r2SCAN molecular dynamics predicts that the recoil ejection of SiHCl from the surface of slab of Si(100)-(2×1) with each dimer atom capped by one H and HCl subsequently added at an areal density of 2.5 nm⁻² (7.115 eV of recoil energy imparted along the outward normal to the entire SiHCl moiety, attached via 2 Si–Si bonds with its Si lying 3.12 Å beneath the topmost atom, 1.18 nm² simulation cell, 0 K, single run) has a vertical displacement of SiHCl at 191.17 fs of 3.51 Å.